{"formula": "Ti2ZrSr3O9", "sg": "P4/mmm, tetragonal", "case": "(001) biaxial strain, ε = +2.4%", "xc": "GGA-PBE", "strain normal to the (001) plane [%]": -1.196}